ωB97X-D3(BJ) predicts that the gas-phase reaction MoH2Cp2 + Si(NH2)(OSiH3)3 → MoH(NH2)Cp2 + SiH(OSiH3)3 (second reactant: a molecular model of an amino group on oxide; surface modeled: silicon oxynitride) has a distance between the newly bonded Mo and N atoms in the first product of 2.08 Å, a MBO of the newly formed Mo–N bond in product 1 of 0.96, a first product's Hirshfeld charge on molybdenum of 0.47 e, a length of the new silicon–hydrogen bond in the second reaction product of 1.47 Å, a Si–H Mayer bond order in the second product (new bond) of 0.97 and a q(Si) (Hirshfeld, reaction site, second product) of 0.56 e.